Crystal  System  Theory  Remark  Strongest-binding-site segregation energy, relative to the most stable site in bulk Rh (negative if bound) [eV]
H at the Σ = 9 (114)[1-10] symmetric tilt grain boundary in fcc Rh  0.82 solute atoms per nm²  PBEsol  the same calculation in r2SCAN missed its lab check  -0.20